r2SCAN+rVV10 predicts that the reaction As (adatom) + Sb (top layer) → As (top layer) + Sb (adatom) (incorporation of an adatom) on bare GaSb(110) (surface supercell of 1.58 nm²) (remark: includes a rearrangement of the surface) has a Bader charge of As as an adatom of -0.34 e and a Bader charge of the As atom in the top layer of -0.63 e. r2SCAN+rVV10 predicts that a neutral As atom on N's site in clean AlN(10-10) (1.23 nm² cell) has a net Bader charge on the As atom in the outermost atomic layer of -2.11 e, a q_Bader(As), second atomic layer of -2.18 e, an arsenic Bader charge, fourth atomic layer of -2.29 e and a q_Bader(As), sixth atomic layer of -2.31 e.